Computed values

r2SCAN run on CaFeAl4 (Pmma, #51) finished: resistivity times mean free path along worst axis = 115 ×10⁻¹⁶ Ω m²
r2SCAN run on Sc6RuPd (I4/mmm, #139) finished: magnetic moment = 0.5 μB per atom